First-principles data

Task: estimate the r2SCAN+rVV10 result for a shorted capacitor of polar (Pca21) HfO2 (001) between Ta-ended TaN(111) electrodes (8 cation planes thick, rock-salt TaN strained to fit the film, abrupt single-domain model, polarization counted from cubic fluorite, at the interface that the polarization points away from) (remark: not checked against measurements; an electrode reconstructed).
Answer: areal density of Hf(film)–Ta(electrode) contacts 25.5 per nm², min. contact length (film Hf to electrode Ta) 2.92 Å and average Hf–Ta contact length (Hf in the film, Ta in the electrode) 3.50 Å

Q: What does r2SCAN+rVV10 give for a ferroelectric o-phase (Pca21) Hf0.5Zr0.5O2 (001) layer between two grounded C-terminated TaC (111) contacts (8 cation planes thick, ordered alloy, rock-salt TaC strained to fit the film, single domain, polarization counted from cubic fluorite, at the interface that the polarization points toward) (remark: not checked against measurements; an electrode reconstructed; an interface reacted; the film reconstructed here)?
A: The areal density of Hf(film)–Ta(electrode) contacts is 8.8 per nm², the min. contact length (film Hf to electrode Ta) is 3.12 Å, the average Hf–Ta contact length (Hf in the film, Ta in the electrode) is 3.46 Å, the areal density of Zr(film)–Ta(electrode) contacts is 11.4 per nm², the min. contact length (film Zr to electrode Ta) is 3.13 Å and the average Zr–Ta contact length (Zr in the film, Ta in the electrode) is 3.61 Å.

Task: estimate the r2SCAN+rVV10 result for a Pca2_1 Hf0.5Zr0.5O2(001) ferroelectric capacitor with Ta(001) electrodes under short-circuit boundary conditions (8 cation planes thick, ordered alloy, bcc Ta strained to fit the film, abrupt single-domain model, polarization counted from cubic fluorite, at the interface that the polarization points away from) (remark: not checked against measurements).
Answer: areal density of Hf(film)–Ta(electrode) contacts 11.4 per nm², min. contact length (film Hf to electrode Ta) 3.04 Å and average Hf–Ta contact length (Hf in the film, Ta in the electrode) 3.60 Å

Task: estimate the r2SCAN+rVV10 result for a shorted capacitor of polar (Pca21) Hf0.5Zr0.5O2 (001) between Ta-ended TaN(111) electrodes (6 cation planes thick, ordered alloy, rock-salt TaN strained to fit the film, abrupt single-domain model, polarization counted from cubic fluorite, at the interface that the polarization points toward) (remark: not checked against measurements; an electrode reconstructed).
Answer: areal density of Hf(film)–Ta(electrode) contacts 15.1 per nm², min. contact length (film Hf to electrode Ta) 2.91 Å and average Hf–Ta contact length (Hf in the film, Ta in the electrode) 3.35 Å